First-principles data

F6HfTi (01-12) (No. 166), F-terminated, with HfTiF4 beneath, from the bulk band edges
functional: r2SCAN+U
electron affinity χ: 2.32 eV

stannite-type copper zinc germanium sulfide (101), terminated by a half layer of Zn, with S beneath, from the bulk band edges
functional: DFT-HSE06
electron affinity χ: 3.98 eV

Li2Sn(OH)6 (P21/c), (011) surface, ending in half a plane of H over Li, from the bulk band edges
functional: DFT-r2SCAN
electron affinity χ: 1.80 eV

Ca3Ti2O7 (I4/mmm), (100) surface, ending in Ca3Ti2O7 over Ca3Ti2O7, from the bulk band edges
functional: DFT-HSE06
electron affinity χ: 2.37 eV

PtSSn (120) (No. 29), Pt-terminated, with Sn2S2 beneath, from the bulk band edges
functional: DFT-HSE06
electron affinity χ: 4.41 eV

Mg3O4Zn (210) (No. 215), terminated by Zn (out of MgZn), with a half layer of O, a half layer of Mg and 2 O beneath, from the bulk band edges
functional: DFT-HSE06
electron affinity χ: 2.06 eV

CrOS6Y4 (010) (No. 31), terminated by 2 S, with Y and YO beneath, from the bulk band edges
functional: DFT-r2SCAN
electron affinity χ: 4.06 eV

AgO6SbTe (10-12) (No. 163), terminated by 2 O, with 2 O and SbTe beneath, from the bulk band edges
functional: DFT-r2SCAN
electron affinity χ: 6.10 eV

Ba2Nb2O7 (130) (No. 36), O-terminated, with O and Ba beneath, from the bulk band edges
functional: DFT-r2SCAN
electron affinity χ: 2.54 eV

Ca3FN3Si (001) (No. 15), CaF-terminated, with N beneath, from the bulk band edges
functional: DFT-HSE06
remark: The ionisation energy lies outside the usual range, so it may be wrong
electron affinity χ: -1.79 eV

chalcopyrite silver indium selenide (110), AgInSe2-terminated, with AgInSe2 beneath, from the bulk band edges
functional: r2SCAN+rVV10
electron affinity χ: 5.24 eV

black dioptase (copper metasilicate) (No. 148), (11-20) surface plane, terminated by 2 O, with Si beneath, from the bulk band edges
functional: DFT-HSE06
electron affinity χ: 5.21 eV

Ag2Ga2Te3Se (C2), (11-1) surface, ending in GaTe over AgTe, from the bulk band edges
functional: DFT-HSE06
electron affinity χ: 4.27 eV

Ge4Se3Te (110) (No. 31), Se-terminated, with Ge beneath, from the bulk band edges
functional: DFT-HSE06
electron affinity χ: 3.90 eV

Ag2F7GaMg weberite (110), terminated by a half layer of F, with F and F beneath, from the bulk band edges
functional: DFT-r2SCAN
electron affinity χ: 4.56 eV

BaO2Sn (100) (No. 14), O-terminated, with Sn and O beneath, from the bulk band edges
functional: DFT-HSE06
electron affinity χ: 3.35 eV

beta-Ga2O3 (C2/m), (20-1) surface, ending in Ga over O, from the bulk band edges
functional: DFT-r2SCAN
electron affinity χ: 5.29 eV
observed: Ga2O3 (C2/m): electron affinity = 4 eV (approximate)

cubic rubidium sulfide (111), Rb-terminated, with S beneath, from the bulk band edges
functional: r2SCAN+rVV10
electron affinity χ: 0.77 eV

Cu3La4MoO12 (100) (No. 11), O-terminated, with Cu, MoO4 and 2 O beneath, from the bulk band edges
functional: DFT-r2SCAN
electron affinity χ: 5.31 eV

21R-silicon carbide (10-11), Si-terminated, with C, Si, C and Si beneath, from the bulk band edges
functional: DFT-HSE06
electron affinity χ: 3.50 eV
observed: SiC (4H, P63mc): electron affinity = 3.2 eV

CoSiV (101) (No. 62), VSi-terminated, with V beneath, from the bulk band edges
functional: DFT-r2SCAN
electron affinity χ: 4.18 eV

α-MnMoO4-type CrVO4 (C2/m), (001) surface, ending in O (out of CrO) over V, from the bulk band edges
functional: DFT-HSE06
electron affinity χ: 5.08 eV

H-type lanthanum disilicate (100) (No. 2), O-terminated, with Si, O, LaO, La, 6 O, LaSi, 2 Si and O beneath, from the bulk band edges
functional: DFT-HSE06
electron affinity χ: 1.37 eV

BaFe4O8Sr (10-10) (No. 162), BaSrO2-terminated, with Fe2O3 beneath, from the bulk band edges
functional: r2SCAN+U
electron affinity χ: 1.26 eV

Cu2GeS2Se2Zn (111) (No. 42), terminated by a half layer of Zn, with Se beneath, from the bulk band edges
functional: DFT-r2SCAN
electron affinity χ: 4.34 eV

Ca2Zr7O16 (R-3), (01-12) surface, ending in O over O and Zr, from the bulk band edges
functional: DFT-HSE06
electron affinity χ: 1.46 eV

LiScF4 (I41/a), (101) surface, ending in F over F, Li and F, from the bulk band edges
functional: DFT-r2SCAN
electron affinity χ: 2.82 eV

FMnSbSr (101) (No. 129), Sb-terminated, with MnF beneath, from the bulk band edges
functional: DFT-r2SCAN
electron affinity χ: 3.68 eV

orthorhombic Bi2Se3 (Pnma), (100) surface, ending in Se over Bi, from the bulk band edges
functional: r2SCAN+rVV10
electron affinity χ: 4.23 eV

Ba3P3Sn (010) (No. 14), Ba-terminated, with P beneath, from the bulk band edges
functional: r2SCAN+rVV10
electron affinity χ: 1.56 eV

La2Mn2O3Se2 (103) (No. 139), MnO-terminated, with Se beneath, from the bulk band edges
functional: DFT-HSE06
electron affinity χ: 2.05 eV

Ba2TiS4 (Pnma), (010) surface, ending in S over Ba2TiS2, from the bulk band edges
functional: DFT-HSE06
electron affinity χ: 3.31 eV